Calculated properties

According to r2SCAN+rVV10//rev-vdW-DF2, cyclo[C(CH₂)CHCHCHCH]* on Hf/N-terminated HfN(100) (remark: the same calculation in rev-vdW-DF2 missed its lab check) has a ΔE_ads (negative for stable adsorption) of -3.90 eV and a formation energy ΔEf with respect to gaseous CH₄ and H₂ of 4.94 eV.